First-principles data

clean tungsten (110) surface, reaction MoCl5 → MoCl4* + Cl* at a full inhibitor layer of 1,3-diisopropylimidazol-2-ylidene (bound by IiPr → C9H15N2* + ½ H2; 1.3 per nm²), slab cell with a surface area of 1.48 nm²; r2SCAN+rVV10 (remark: an unconfirmed saddle; the inhibitors move aside, over an unknown barrier); dTS(Mo–Cl), reacting atoms: 2.74 Å; dTS(Mo–W), reacting atoms: 2.93 Å; dTS(Cl–W), reacting atoms: 2.53 Å
clean molybdenum (110) surface, reaction MoO2Cl2 → MoO2Cl* + Cl* at a full inhibitor layer of trimethoxy(propyl)silane (bound by Si(nPr)(OMe)3 → SiC5H13O2* + CH2O* + ½ H2; 2.0 per nm²), less one molecule per cell,, slab cell with a surface area of 1.54 nm²; r2SCAN+rVV10 (remark: an unconfirmed saddle); shorter reacting Mo–Cl bond distance at the saddle point: 2.64 Å; longer of the two reacting Mo-Cl distances at the TS: 3.04 Å; distance between the two reacting molybdenum atoms at the transition state: 2.91 Å